{"formula": "Pb₂ZrTiO₆ (lead zirconate titanate 50/50)", "sg": "Pmm2", "case": "neutral V_{Pb} defect, 30-atom host supercell", "xc": "HSEsol", "remark": "doubtful", "computed widest DOS gap near the Fermi level EF [eV]": 2.095}
{"formula": "InB₂AlP₄", "sg": "Amm2", "case": "Sn_{Al} defect (site 1 of 2), 1 out of 4", "xc": "DFT (r2SCAN)", "computed widest DOS gap near the Fermi level EF [eV]": 0.546, "computed energy of the lowest unoccupied state relative to the highest occupied state [eV]": 0.000}
{"formula": "zinc-blende titanium(IV) carbide", "case": "neutral Tiᵢ defect, 54-atom host supercell", "xc": "HSEsol", "remark": "doubtful: the moment doesn't fit the electron count, so bands are partly filled on this k-mesh", "computed widest DOS gap near the Fermi level EF [eV]": 0.314, "computed energy of the lowest unoccupied state relative to the highest occupied state [eV]": 0.000, "total spin magnetic moment of the cell [Bohr magnetons]": 3.75, "maximum local spin moment [Bohr magnetons]": 0.426}
{"formula": "WO₃ (tungstia)", "sg": "P4̄2₁m", "measured": "WO3 (P21/c): band gap 2.7 eV (n-type)", "xc": "HSE06@PBE", "computed widest DOS gap near the Fermi level EF [eV]": 2.759, "computed energy of the lowest unoccupied state relative to the highest occupied state [eV]": 2.759}
{"formula": "HfZrGe₂O₈", "sg": "C2", "case": "neutral Fᵢ defect, 24-atom host supercell", "xc": "DFT (PBE)", "computed widest DOS gap near the Fermi level EF [eV]": 3.360, "computed energy of the lowest unoccupied state relative to the highest occupied state [eV]": 0.447}
{"formula": "LiMnNbO₄", "sg": "P4₃22", "case": "N_{O} defect (site 1 of 2), 1 out of 16", "xc": "DFT (PBE)", "remark": "doubtful", "computed widest DOS gap near the Fermi level EF [eV]": 0.402}
{"formula": "InScN₂", "sg": "P3m1", "case": "Cd_{Sc} defect, -1% (0001) epitaxial strain, dopant fraction 1/9", "xc": "DFT (PBEsol)", "computed widest DOS gap near the Fermi level EF [eV]": 1.229, "computed energy of the lowest unoccupied state relative to the highest occupied state [eV]": 0.000}
{"formula": "YScO₃ (yttrium orthoscandate)", "sg": "R32", "case": "F_{O} defect (site 1 of 2), 1 out of 18", "measured": "YScO3 (amorphous): band gap 6.0 eV (film)", "xc": "DFT (r2SCAN)", "computed widest DOS gap near the Fermi level EF [eV]": 4.723, "computed energy of the lowest unoccupied state relative to the highest occupied state [eV]": 0.000}